{"compound": "Al4 In1 N6 Sc1", "space_group": "No. 8", "system": "(010) biaxial strain, ε = +0.75%", "method": "PBEsol", "lattice parameter a [Å]": 5.674, "lattice parameter b [Å]": 9.734, "cell length c [Å]": 5.151, "volumetric mass density [g/cm3]": 4.106, "mean nearest-neighbour distance [Å]": 1.939, "shortest N–X distance (X in the first shell) [Å]": 1.896}